Computed values

crystal  symmetry  system  method  γ_surf [J/m^2]
(110)-oriented In2ScYN4 surface  P4mm, no. 99  7.0 Å film  PBEsol  0.96